Ta$_{2}$RuNiSn$_{2}$ (I-42d)
functional: PBEsol
cell volume per atom: 18.4 Å³/atom

SrAuP (11-20) (P-6m2), 4.3 Å slab
functional: PBEsol
surface formation energy: 0.92 J m-2

NbWMo2Si2Ge6 (Imm2)
functional: WC
remark: doubtful: it includes the strain energy of another functional's geometry
ΔE$_{mix}$ vs. Amm2 WMoSiGe$_{3}$ and Amm2 NbMoSiGe$_{3}$: -1.392 meV per atom

CaPdCd (Pnma), neutral Pd-on-Cd antisite, 24-atom cell, from the pure elements
functional: OFR2
remark: doubtful: it includes the strain energy of another functional's geometry
defect formation enthalpy ΔH$_{f}$: 0.21 eV

Mn$_{3}$GeC (R-3m), substitutional Pb on the Ge site (Pb$_{\mathrm{Ge}}$), on 1 of 7 sublattice sites
functional: N12
DOS within ~0.4 eV of E$_{F}$: 1.253 states/eV per atom
degree of spin polarisation around E$_{F}$: -19.30 %
net μ$_{spin}$ per cell: 56.29 μ_B
largest single-site spin moment (m$_{max}$): 2.772 μ_B

SrNi4P2 (P42/mnm)
functional: HSE06
calculated E$_{g}$: 0.00 eV

Co$_{4}$Pd (R-3m)
functional: r2SCAN
wavenumber of the lowest-lying optical phonon at the Brillouin zone centre (negative if imaginary): 73.96 1/cm

Re2S3Se (P-1), sheet, 2 layers
functional: N12-SX
conduction band minimum below the vacuum level: 4.25 eV

TaNiGa (P-6m2), (11-20) surface, 4.1 Å film
functional: PBEsol+DMFT
largest persistent d-electron local moment in the paramagnet: 0.091 μ_B
largest instantaneous d-electron local moment: 1.051 μ_B
QP mass enhancement: 1.128

TiTa$_{4}$NbC$_{6}$ (P3m1)
functional: r2SCAN
DOS within ~0.4 eV of E$_{F}$: 0.311 states/eV per atom

Be$_{2}$Hg$_{2}$STe$_{3}$ (Pmm2), neutral S vacancy (V$_{\mathrm{S}}$), 32-site supercell
functional: HSE06
calculated widest gap in the density of states around E$_{F}$: 0.353 eV
calculated gap between the highest occupied and lowest unoccupied levels: 0.353 eV
net μ$_{spin}$ per cell: 0.000 μ_B
largest single-site spin moment (m$_{max}$): 0.000 μ_B

RuCo2PtAl4 (C2/m), Zn substituting for Co, 1 in 8
functional: PBEsol
DOS within ~0.4 eV of E$_{F}$: 0.339 states/eV per atom
degree of spin polarisation around E$_{F}$: 1.87 %
net μ$_{spin}$ per cell: 1.175 μ_B
largest single-site spin moment (m$_{max}$): 0.371 μ_B

CdIn$_{5}$Ga$_{2}$As$_{6}$Sb$_{2}$ (Cm), far configuration
functional: r2SCAN+D3(BJ)-ATM+SOC
remark: doubtful: it includes the strain energy of another functional's geometry
defect–defect interaction energy (negative if attractive): 0.060 eV

Co2HfSi2 (I4/mmm), Ga substituting for Co, 1 in 10
functional: BLYP
remark: doubtful: it includes the strain energy of another functional's geometry
substitution energy: 2.20 eV

MgZnSe2 (Pmn21), (100) surface, 10.2 Å film
functional: r2SCAN+D3(BJ)
calculated direct band gap: 2.812 eV

Co6Pd (I4/mmm), (100) surface, 6.3 Å film
functional: PBEsol
calculated E$_{g}$: 0.00 eV

KEuPdO$_{3}$ (100) (C2/m), 6.3 Å slab
functional: r2SCAN
largest single-site spin moment (m$_{max}$): 6.056 μ_B

IrRh$_{3}$ (110) (Pmmm), 8.8 Å slab
functional: LDA
remark: doubtful: it includes the strain energy of another functional's geometry
surface formation energy: 2.71 J m-2

HfIr$_{6}$Si$_{4}$ (P-6m2)
functional: HSEsol
DOS within ~0.4 eV of E$_{F}$: 0.280 states/eV per atom

MoSTe (P3m1), neutral H interstitial, 36-atom cell, from the pure elements
functional: rVV10
defect formation enthalpy ΔH$_{f}$: 0.94 eV

CuI$_{2}$Cl (P2$_{1}$/m)
functional: LDA
speed of sound (shear waves, polycrystal): 1.454 km s⁻¹
Debye temperature Θ$_{D}$ from the average sound velocity: 162.6 K

Br4 Cs2 I2 U1 (I4/mmm, no. 139)
functional: PET-OMat-S (machine-learned potential)
ΔE$_{f}$: -1.64 eV per atom

TiAu$_{9}$ (010) (C2/m), 6.0 Å slab
functional: HSEsol
calculated E$_{g}$: 0.00 eV

Rh$_{2}$AsSb (001) (P2$_{1}$/c), 14.4 Å slab
functional: HSE06
remark: doubtful: it includes the strain energy of another functional's geometry
surface formation energy: 1.51 J m-2

Cd$_{3}$O$_{2}$Cl$_{2}$ (001) (P2$_{1}$/c), 8.9 Å slab
functional: r2SCAN
VBM depth below vacuum: 6.66 eV

Cr2Fe5 (I4/mmm), (101) surface, 8.4 Å film
functional: r2SCAN
remark: doubtful
magnetic moment: 2.12 Bohr magnetons per atom

Sc$_{5}$Si$_{2}$Sb (Fmmm), substitutional Ti on the Sc site (Ti$_{\mathrm{Sc}}$) (9-fold site), on 1 of 20 sublattice sites
functional: SevenNet-0 (machine-learned potential)
substitution energy: 0.39 eV

ZrAg$_{2}$In (110) (Fm-3m), 4.7 Å slab
functional: r2SCAN+SOC
E$_{vac}$ − E$_{F}$: 4.01 eV

BiAsSe (Pnma), substitutional Te on the As site (Te$_{\mathrm{As}}$), on 1 of 8 sublattice sites
functional: MS1
remark: doubtful: it includes the strain energy of another functional's geometry
substitution energy: 0.09 eV

Ti$_{6}$Bi$_{2}$N (0001) (P-3m1), 19.2 Å slab
functional: r2SCAN+rVV10+SOC
DOS within ~0.2 eV of E$_{F}$: 1.071 states/eV per atom

Zr$_{2}$PtSi$_{2}$ (Immm), neutral Pt-on-Si antisite (Pt$_{\mathrm{Si}}$), 35-site supercell
functional: r2SCAN
average outward relaxation of the first-neighbor shell around the defect: 0.100 Å
maximum change in position of a host atom: 0.112 Å

Pd$_{2}$GeO$_{6}$, 2D slab
functional: r2SCAN
VBM depth below vacuum: 8.30 eV